Calculated properties

* TaV3Ga2C2 (P3m1), Fe substituting for V (site 1 of 3), 16.7% Fe: DFT (LDA) (remark: doubtful) net spin moment of the cell 1.636 μB
* monoclinic PbTiO$_{3}$ (P2$_{1}$/m), Bi$_{\mathrm{Pb}}$ defect, 1 in every 6 substituted: DFT-r2SCAN net spin moment of the cell 1 μB, largest spin moment on one atom 0.159 μB
* tetragonal Cd$_{2}$SnSe$_{4}$ (I$\bar{4}$), vanadium on the Sn site, 1 in every 5 substituted: PBEsol+SOC net spin moment of the cell 0.999 μB, largest spin moment on one atom 0.969 μB, largest orbital moment on one atom, in size 0.012 μB
* tetragonal KNaMg$_{2}$P$_{2}$ (P4mm), Te$_{\mathrm{P}}$ defect (site 2 of 2), 1 in every 8 substituted: AM05 (remark: doubtful: the k-mesh, or the interpolation on it, may be too coarse) net spin moment of the cell 0.295 μB, largest spin moment on one atom 0.065 μB
* monoclinic CdHg$_{2}$SeTe$_{2}$ (C2), Ag$_{\mathrm{Hg}}$ defect (next to 2 Se and 2 Te), 1 in every 10 substituted: DFT (LDA) (remark: doubtful) net spin moment of the cell 0.000 μB, largest spin moment on one atom 0.000 μB
* zinc blende AlAs, Sn$_{\mathrm{Al}}$ defect, 6.25% Sn-doped: DFT (LDA) (remark: doubtful) net spin moment of the cell 0.323 μB, largest spin moment on one atom 0.046 μB
* triclinic VNCl$_{4}$ (P$\bar{1}$), C$_{\mathrm{N}}$ defect, 1 in every 6 substituted: optB88-vdW net spin moment of the cell 1 μB, largest spin moment on one atom 0.497 μB
* tetragonal CaRuO$_{4}$ (I4$_{1}$), neutral Cu$_{\mathrm{i}}$ defect, 24-atom simulation cell: rMS-RPBEl net spin moment of the cell 1 μB, largest spin moment on one atom 1.022 μB
* rhombohedral Ga$_{3}$AlB$_{3}$N$_{7}$ (R3m), O$_{\mathrm{N}}$ defect (site 7 of 7), 3.57% O-doped: DFT-HSE06 (remark: doubtful) net spin moment of the cell 0.000 μB, largest spin moment on one atom 0.000 μB
* alpha′-Ga$_{2}$S$_{3}$ (Cc), Sb$_{\mathrm{S}}$ defect (site 1 of 3), 1 in every 24 substituted: mTASK net spin moment of the cell 1 μB, largest spin moment on one atom 0.361 μB
* cesium tetrachloroplatinate (P4/mmm), neutral Cs monovacancy, 28-atom supercell: WC net spin moment of the cell 1 μB, largest spin moment on one atom 0.146 μB
* CaH12O6Cl2 (P321), neutral Cl vacancy, 42-atom cell: WC net spin moment of the cell 0.927 μB, largest spin moment on one atom 0.018 μB
* AgNCO (P21/m), Sb substituting for O, 1 in 8: DFT (LDA) net spin moment of the cell 1 μB
* Ta2O5 (Cmcm), neutral Ta vacancy, 42-atom cell: r²SCAN+D3(BJ)-ATM net spin moment of the cell 1 μB, largest spin moment on one atom 0.509 μB
* cubic TiAl$_{3}$, Fe$_{\mathrm{Al}}$ defect, 1 in every 24 substituted: PBEsol+SOC (remark: doubtful) net spin moment of the cell 1.046 μB
* Sr4Ti3O10 (I4/mmm), Br substituting for O (site 1 of 4), 10% Br: TASK net spin moment of the cell 1 μB, largest spin moment on one atom 0.912 μB
* hexagonal Ti$_{3}$FePd$_{12}$ (P$\bar{6}$m2), neutral V$_{\mathrm{Pd}}$ defect (next to 2 Fe, 8 Pd and 2 Ti), 48-atom simulation cell: DFT-PBEsol net spin moment of the cell 14.04 μB, largest spin moment on one atom 3.447 μB
* monoclinic VH$_{4}$O$_{2}$Cl$_{2}$ (C2/m), neutral Cl$_{\mathrm{i}}$ defect, 45-atom simulation cell: DFT-PBEsol (remark: not the ground state; doubtful: the cell isn't fully relaxed) net spin moment of the cell 14 μB, largest spin moment on one atom 2.171 μB
* trigonal Al$_{4}$TeSe$_{2}$S (P3m1), I$_{\mathrm{S}}$ defect, 1 in every 4 substituted: r²SCAN+rVV10 net spin moment of the cell 1 μB, largest spin moment on one atom 0.055 μB
* KCuS (P63/mmc), neutral Cu interstitial, 24-atom cell: DFT-r2SCAN net spin moment of the cell 1 μB, largest spin moment on one atom 0.157 μB
* Po2Bi2Se (R-3m), neutral Bi vacancy, 35-atom cell: r²SCAN+D3(BJ) (remark: doubtful: the moment doesn't fit the electron count, so bands are partly filled on this k-mesh) net spin moment of the cell 1.264 μB, largest spin moment on one atom 0.263 μB
* GaAlPAs (P3m1), Ge substituting for P, 1 in 9: mTASK (remark: doubtful) net spin moment of the cell 0.250 μB, largest spin moment on one atom 0.041 μB
* HfZr3O8 (P-4m2), Y substituting for Zr (site 1 of 2), 8.33% Y: DFT-r2SCAN net spin moment of the cell 0.998 μB, largest spin moment on one atom 0.053 μB
* rhombohedral Sc$_{3}$MoO$_{6}$ (R$\bar{3}$), La$_{\mathrm{Sc}}$ defect, 1 in every 12 substituted: r²SCAN+D3(BJ)-ATM net spin moment of the cell 12 μB, largest spin moment on one atom 1.864 μB